m-ZrO₂, germanium substituting for zirconium (Ge_Zr), charge +1, spin 1/2, about C1 symmetry, nucleus: Ge with 6 O at 1.85 to 2.18 Å, part of the defect, 2.88 Å from the atom with the most spin by r2SCAN on HSE06 geometries (remark: the isotropic part lacks core polarization) => isotropic ⁷³Ge hyperfine constant 0.04 MHz, b(⁷³Ge) (hyperfine tensor with A∥ = a + 2b) -0.10 MHz
the reaction SiF3I* → SiF3* + I* on Si-terminated CoSi2(111) by optB88-vdW//rev-vdW-DF2 (remark: the same calculation in rev-vdW-DF2 missed its lab check) => intrinsic activation energy of the surface step, from the adsorbed reactant 0.55 eV, transition-state level on the energy profile, with the gas-phase reactant as zero 0.13 eV
gaseous BCl2(NSi2H6), NSi2H6: disilylamido by PBE0-D3(BJ) => B-Cl bond length (central atom to ligand) 1.765 angstrom, B-N bond length (central atom to ligand) 1.401 angstrom, intrinsic atomic orbital (IAO) charge of the central B atom 0.24 e, q_Bader(B), central atom 2.13 e
zinc-blende InAs in F-43m, Zn on In's site, charge -1, no free-carrier scattering, 1e20 defects/cm³ by r2SCAN + T-matrix and Boltzmann transport (remark: this method missed its lab check on dopants that give free carriers; the defect's scattering is probably a little low; the change in the bonds probably reaches beyond the atoms calculated; the host's gap nearly or wholly closes in this functional) => mean phonon-defect scattering rate at 0.5 THz (force-constant perturbation only) 0.0090 ns⁻¹, mean phonon-defect scattering rate at 1 THz (force-constant perturbation only) 0.30 ns⁻¹, mean phonon-defect scattering rate at 1.5 THz (force-constant perturbation only) 5.0 ns⁻¹, mean phonon-defect scattering rate at 2 THz (force-constant perturbation only) 5.3 ns⁻¹
bare Cu2O(111), ordered monolayer of the thiol C12H23F3S (R-SH → RS* + H*, R = 12,12,12-trifluorododecyl, H* on a surface anion), 3.23 molecules per nm², 1 per cell by BEEF-vdW on rev-vdW-DF2 geometries (remark: not checked against measurements; a non-stoichiometric surface may be more stable; includes a rearrangement of the surface) => per-molecule reaction energy ΔEr (from the uncoated surface and gaseous reactant, ΔEr < 0 favorable) -2.45 eV
amorphous InGaZnO₄ quenched at 270 K/ps, O atom (bonded to 1 Ga and 3 Zn at 1.90 to 2.06 Å), quenched, defect-free, sample ID 3 by r2SCAN with semicore states (remark: such values missed their lab check; a learned potential made the glass) => ¹⁷O quadrupolar coupling constant C_Q 2.32 MHz
Mo₂As₃ in C2/m, relaxed using the r2SCAN functional, b the shortest axis and a the longest by PBEsol => ⟨vF⟩ 3.11 ×10⁵ m/s
wurtzite AlN alloyed with Gd at 33.3% of the cation sites, zero stress, one Al₃₂Gd₁₆N₄₈ SQS supercell, coherent switching path through the planar layered-hexagonal structure by LDA (remark: not checked against measurements) => polarization reversal barrier 212.5 meV per formula unit, energy of the polarization-reversed state with respect to the starting state, for a fixed dopant arrangement 2.2 meV per formula unit
α-Si₃N₄, boron interstitial defect (Bᵢ) by r2SCAN (remark: the spin is unsure; a lower state may be missing; the guest may have taken a host atom's site) => N_unpaired (q = +1) 0.0
clean Si(001)-(2×1) surface, reaction AsH2C(CH3)3(g) → AsHC(CH3)3* + H* (dissociative adsorption) at facing atoms of two dimer rows (bare Si and bare Si), simulation box cross-sectional area: 2.36 nm2 by HSE06-D3(BJ)//r2SCAN+rVV10 (remark: a state with two lone dangling bonds may have a lower, spin-polarized form; its k-points omit Γ, so the gap may be too wide) => calculated thin-slab band gap including surface states with the products adsorbed 0.94 eV
reaction BCl₂(NH₃)(g) + e⁻ → BCl₂(g) + NH₃⁺(g) + 2e⁻ by r2SCAN-D4//ωB97X-D3(BJ) (remark: not checked against measurements) => thermochemical threshold at 0 K 11.03 eV
reaction NH3* → NH2* + H* on Ru(0001) precovered with 2.0 tmm per nm², 1.02 nm² cell, tmm: trimethylenemethane by rev-vdW-DF2 (remark: this method missed its lab check on clean surfaces' barriers) => intrinsic activation energy of the surface step, from the adsorbed reactant 1.09 eV, transition-state energy relative to the separately adsorbed products 1.48 eV, transition-state energy relative to that on the clean surface, both referenced to the gas phase 0.19 eV